At the HSE06 on r²SCAN geometries level, an O atom (bonded to 3 Ga; to 3 Ga and 1 Zn without the defect; 1.67 Å from the defect) at interstitial H (charge -1; as a hydroxyl; nearest metals In at 2.6 Å, In at 2.6 Å, Ga at 2.7 Å, Ga at 2.8 Å and In at 2.8 Å) in InGaZnO4 (amorphous, low density, 5.24 g/cm³) (remark: such values missed their lab check; a learned potential made the glass; metals trap two of the electrons, and in HSE06 such forms are almost never as stable as charge +1) shows a quadrupole coupling C_Q of ¹⁷O of -3.16 MHz.